Formula & Space group & System & Theory & Theoretical band gap [eV] & experiment \\
\hline
WZ GaAs & - & - & HSE06@PBE & 1.39 & GaAs (sphalerite, F-43m): band gap = 1.42 eV (298 K) \\
ordered AlP$_{0.5}$Sb$_{0.5}$ & #115 & - & GW (G0W0@PBE) & 1.27 & - \\
ordered In$_{0.5}$Ga$_{0.5}$P & #156 & under uniaxial strain of -1% in the [0001] direction & GW (G0W0@PBE) & 1.27 & unstrained In0.5Ga0.5P (phase not stated): band gap = 1.8 eV \\
ordered W$_{0.5}$Mo$_{0.5}$O$_2$ & #8 & - & GW (G0W0@PBE) & 1.51 & - \\